Sc at the coincidence boundary between Mo (110) and Ru (0001), Mo-site substitution (most open site), one solute atom every 1.05 nm², 15:16 lattice match of surface cells, rotated 24.7°, Ru under 3% and 0.9% strain
functional: DFT (r2SCAN)
remark: not checked against measurements; an idealized interface, with no sites tried inside the Ru
energy change on moving the solute from a substitutional site in bulk Mo to the segregation site: -0.35 eV

Pt segregated to the coincidence interface between Mo(110) and TiN(001), solute occupying the most open Mo site, one per 0.84 nm², surface cells matched 12:10, rotated by 26.2°, TiN strained -1.9% and -4.1%
functional: DFT (r2SCAN)
remark: not checked against measurements; an idealized interface, with no sites tried inside the TiN
energy change on moving the solute from a substitutional site in bulk Mo to the segregation site: -0.98 eV

Ni at the Σ3 (110) twist grain boundary in bcc Mo, substituting on the most compressed Mo site, one solute atom per 0.84 nm²
functional: DFT (r2SCAN)
remark: this method missed its lab check
energy change on moving the solute from a substitutional site in bulk Mo to the segregation site: 0.03 eV

Ge segregated to the coincidence interface between Mo(110) and Si-terminated 3C-SiC(111), solute occupying the most open Mo site, one per 0.84 nm², surface cells matched 6:5, rotated by 19.5°, SiC strained 2.3% and 0.2%
functional: DFT (r2SCAN)
remark: not checked against measurements; an idealized interface, with no sites tried inside the SiC
energy change on moving the solute from a substitutional site in bulk Mo to the segregation site: 0.29 eV

Fe at the Mo/β-Si3N4 coincidence phase boundary, (110) plane of Mo against (0001) plane of β-Si3N4, Mo replaced by a solute atom 1.0 Å from the interface, coverage one solute per 1.05 nm², 15 and 2 surface cells matched, relative rotation 19.5°, Si3N4 strained 3.6% and 1.5%
functional: DFT (r2SCAN)
remark: not checked against measurements; an idealized interface, with no sites tried inside the Si3N4
energy change on moving the solute from a substitutional site in bulk Mo to the segregation site: -0.22 eV